DFT results

1. SrAl2TiO6 (#121): DFT (PBEsol) electron effective mass 1.33 electron masses
2. YSc2In3N6 (C2/m): PW91 (remark: doubtful) electron effective mass 0.21 electron masses
3. YIn4N5 (#87): DFT (PBE) electron effective mass 0.09 electron masses
4. hafnium(IV) silicate (#216): DFT (PBE) electron effective mass 0.64 electron masses
5. ordered Na0.5Li0.5NbO3 (#146), under biaxial strain of +3.6% in the (0001) plane, other dimensions fixed: mBJ electron effective mass 1.63 electron masses
6. La2CrO6 (#121), -1% (001) biaxial strain: WC electron effective mass 1.33 electron masses
7. MgGeO2 (#129): DFT-LDA electron effective mass 0.46 electron masses
8. GeSi2O6 (#21), under 6 GPa: PBE+D3(BJ) electron effective mass 0.56 electron masses
9. ordered Mg0.5Zn0.5Cl2 (#65): RPBE electron effective mass 0.40 electron masses
10. pyrochlore yttrium zirconate, -1.6% (001) biaxial strain: DFT (PBEsol) electron effective mass 0.70 electron masses
11. ordered In0.75Al0.25N (#6): PBE+D3 electron effective mass 0.08 electron masses
12. bismuth(III) iodide (#147), +1.2% (0001) biaxial strain: DFT-LDA electron effective mass 0.51 electron masses
13. ordered InGa0.5Al0.5O3 (#187), under 4 GPa: DFT (PBEsol) electron effective mass 0.25 electron masses
14. Al8Te4Se3S (P3m1), -3.6% biaxial strain in the (0001) plane, other dimensions held: r2SCAN+D3(BJ) (remark: doubtful) electron effective mass 0.61 electron masses
15. HfSiC2 (#186): GLLB-SC electron effective mass 0.41 electron masses
16. Sn2GeSi3N8 (Pm), -3% biaxial strain in the (010) plane: DFT-LDA electron effective mass 0.36 electron masses
17. GaAl5P3As3 (#156): r2SCAN+rVV10 electron effective mass 0.33 electron masses
18. Sr2TiMnO6 (#225), +5.4% [001]/[110] shear strain: DFT (PBE) (remark: doubtful: the result may have an error that comes from the set-up or the analysis) electron effective mass 0.53 electron masses
19. Li4ScNbN4 (#10): DFT (PBEsol) electron effective mass 0.57 electron masses
20. Ge7Si5 (#146): DFT-LDA (remark: doubtful: the gap is so narrow that the bands may be inverted) electron effective mass 0.27 electron masses
21. ordered Hf2Zr0.5Ti0.5SiO8 (#115): DFT-LDA electron effective mass 2.13 electron masses
22. Li5TaO5 (#12): r2SCAN meta-GGA (remark: doubtful) electron effective mass 0.95 electron masses
23. Cs4ZnPAs (#160): r2SCAN meta-GGA electron effective mass 0.30 electron masses
24. BaPbSn2O6 (#107), at the lattice parameters of BaPbTi2O6: DFT-LDA electron effective mass 0.27 electron masses
25. cubic barium metatitanate (#221), +1.5% (001) biaxial strain: optB88-vdW electron effective mass 0.61 electron masses; vs measured: unstrained BaTiO3 (phase not stated): electron mass = 10 m_e (smallest effective mass, slightly oxygen-deficient)
26. CuSbPCl (#156): DFT-LDA (remark: doubtful) electron effective mass 0.45 electron masses
27. ordered Ga1.5Al0.5O3 (#8), +3% [100]/[010] shear strain: DFT (PBEsol) electron effective mass 0.26 electron masses
28. AsAl2BN4 (#8), under 2 GPa: SCAN electron effective mass 1.12 electron masses
29. B3NP2 (Imm2), +1% biaxial strain in the (100) plane: DFT (PBEsol) (remark: doubtful) electron effective mass 0.39 electron masses
30. ordered PbS0.5Te0.5 (#25), -3% (100) biaxial strain: DFT (PBE) electron effective mass 0.19 electron masses
31. Mg3InGaO6 (R3m): DFT (PBEsol) electron effective mass 0.29 electron masses
32. InGa5N6 (#8), uniaxially strained by +3% along [001]: GLLB-SC electron effective mass 0.15 electron masses